Computed values

## cubic cadmium telluride (F-43m, No. 216), uniaxial deformation normal to the (110) planes, Poisson effect suppressed
HSE06 on r²SCAN geometries results
remark: not checked against measurements; in r2SCAN an instability sets in before the peak
ideal strength in uniaxial strain (estimated at r2SCAN's peak strain): 6.67 GPa